Calculated properties

Task: estimate the r2SCAN meta-GGA result for Cu₄Zn [C2/m].
Answer: volume per atom 11.8 Å³/atom

Q: What does r2SCAN meta-GGA give for Ca2TiIr4Si3 [P-4m2]?
A: The unscreened free-electron (Drude) plasma energy is 3.21 eV, the minimum unscreened plasma energy over polarizations is 2.05 eV, the lowest plasmon energy ħω_pl is 18.30 eV, the solar absorptance αs (opaque) is 50 %, the visible light transmission (VLT) through a 10 nm film is 29 % and the energy width ΔE of the hyperbolic window is 0.00 eV.

Task: estimate the r2SCAN meta-GGA result for Sr₅Ge₃F [I4/mcm].
Answer: N_4d(EF) of Sr in states/(eV·Sr atom) 0.29, N_4s(EF) of Ge in states/(eV·Ge atom) 0.002, N_4p(EF) of Ge in states/(eV·Ge atom) 0.79 and N_2p(EF) of F in states/(eV·F atom) 0.008

Q: What does r2SCAN meta-GGA give for CaGeP [P4/nmm]?
A: The mean Bader charge on calcium atoms is 1.45 e, the mean Bader charge on germanium atoms is 0.01 e and the mean Bader charge on phosphorus atoms is -1.45 e.

Task: estimate the r2SCAN meta-GGA result for Zr3Ir2In3 [P-62m].
Answer: Fermi-level density of states 0.31 per eV per atom

Q: What does r2SCAN+rVV10 give for Ba₂AgBi₃ [Pmm2]?
A: The absorptive part of the interband relative permittivity at 0.5 eV is 13, the absorptive part of the interband relative permittivity at 0.75 eV is 12, the absorptive part of the interband relative permittivity at 1 eV is 17, the absorptive part of the interband relative permittivity at 1.25 eV is 20, the absorptive part of the interband relative permittivity at 1.5 eV is 17 and the absorptive part of the interband relative permittivity at 2 eV is 17.

Task: estimate the r2SCAN meta-GGA result for WFe₂B [Cmcm].
Answer: theoretical band gap including spin-orbit coupling 0.00 eV

Task: estimate the r2SCAN with spin–orbit coupling result for SrAg2Te2 [C2/c].
Answer: spin splitting of the valence band 0.00 meV, valence-band spin-splitting coefficient α 0.00 eV Å, spin splitting of the conduction band 0.00 meV and k-linear conduction-band spin-splitting coefficient 0.00 eV Å